[ωB97M-V//ωB97X-D3(BJ)] gaseous In(NMe3)⁻, triplet, in loosely held pieces, anion of: (trimethylamine)indium (remark: the singlet is spin-contaminated, so the true gap is probably about twice this): E_el(S = 0) − E_el(S = 1) = 0.13 eV